Computed values

Formula & Symmetry & Theory & Result \\
\hline
cubic LaAgAuIn & No. 216 & DFT-r2SCAN & plasma frequency ω$_p$ 4.54 eV; RMS Fermi velocity 7.06 ×10⁵ m/s; product of electrical resistivity ρ and carrier mean free path λ 17.5 ×10⁻¹⁶ Ω m² \\
Ca3Pt & Pnma & DFT-r2SCAN & plasma frequency ω$_p$ 2.63 eV; RMS Fermi velocity 3.85 ×10⁵ m/s; product of electrical resistivity ρ and carrier mean free path λ 29.2 ×10⁻¹⁶ Ω m²; ħω_p,min 2.22 eV; largest principal plasma frequency 2.90 eV; ρλ along the most favorable axis 24.4 ×10⁻¹⁶ Ω m² \\